First-principles data

[r2SCAN+U] LuV2O6 (space group P-1): bulk modulus B = 110 GPa
[r²SCAN] hexagonal Ni₂Si: bulk modulus B = 228 GPa; vs measured: Ni2Si (orthorhombic Pbnm, Pnma): bulk modulus = 147 GPa (x-ray diffraction)
[PBEsol] orthorhombic Sc₆Ni₂Si (space group Immm): bulk modulus B = 84 GPa
[r²SCAN] monoclinic LiV₂N₃ (space group C2/m): bulk modulus B = 236 GPa
[r2SCAN+U] cubic Cu₅FeO₈ (space group F4̄3m): bulk modulus B = 186 GPa
[r²SCAN] monoclinic BaB₂S₄ (space group Cc): bulk modulus B = 32 GPa
[r²SCAN] orthorhombic TaCoB₂ (space group Pnma): bulk modulus B = 314 GPa
[r2SCAN+rVV10] trigonal Na₃InCl₆ (space group P3̄1c): bulk modulus B = 23 GPa
[r²SCAN] tetragonal Pd₈PbH₄ (space group I4/mmm): bulk modulus B = 162 GPa
[r²SCAN] Fe2CoGa (space group F-43m): bulk modulus B = 172 GPa
[r²SCAN] ScMn6GaGe5 (space group P-6m2): bulk modulus B = 131 GPa
[r²SCAN] tetragonal CsAlS₂ (space group I4/mcm): bulk modulus B = 25 GPa
[r²SCAN] orthorhombic Nb₂V₂CoNi (space group Amm2): bulk modulus B = 196 GPa
[r²SCAN] ScHf5N6 (space group C2/m): bulk modulus B = 271 GPa
[r2SCAN+rVV10] YO(OH) (space group P21/m): bulk modulus B = 119 GPa
[r²SCAN] Rb2Ca(TeO3)2 (space group R-3m): bulk modulus B = 41 GPa
[r²SCAN] orthorhombic Ba₂InGaO₅ (space group Imma): bulk modulus B = 111 GPa
[r²SCAN] pyrite-type MgTe2 (space group Pa-3): bulk modulus B = 41 GPa
[r2SCAN+U] rhombohedral Sr₆FeRh₃O₁₂ (space group R32): bulk modulus B = 127 GPa
[r2SCAN+U] monoclinic ZrV₂O₆ (space group Cm): bulk modulus B = 165 GPa
[r²SCAN] cubic Mn₃Co₈Si₅ (space group Pm3̄m): bulk modulus B = 238 GPa
[r²SCAN] Zr2Ga (space group I4/mcm): bulk modulus B = 112 GPa
[r2SCAN+U] triclinic Lu₂V₂O₇ (space group P1̄): bulk modulus B = 123 GPa
[r²SCAN] rhombohedral RbSrCl₃ (space group R3̄): bulk modulus B = 18 GPa
[r2SCAN+rVV10] Li2SrSiSe4 (space group I-42m): bulk modulus B = 40 GPa
[r2SCAN+rVV10] orthorhombic AgMg₂InSe₄ (space group Pmn2₁): bulk modulus B = 52 GPa
[r²SCAN] orthorhombic Mg₃Rh₂Cu (space group Cmmm): bulk modulus B = 111 GPa
[r2SCAN+rVV10] tetragonal KMgSb (space group P4/nmm): bulk modulus B = 27 GPa
[r²SCAN] tetragonal Cr₃P (space group I4̄): bulk modulus B = 109 GPa
[r²SCAN] tetragonal Sc₃Au₅ (space group P4/mmm): bulk modulus B = 126 GPa
[r²SCAN] monoclinic Y₂NiGe (space group P2₁/m): bulk modulus B = 83 GPa
[r2SCAN+rVV10] cubic Rh₂BeGe (space group Fm3̄m): bulk modulus B = 236 GPa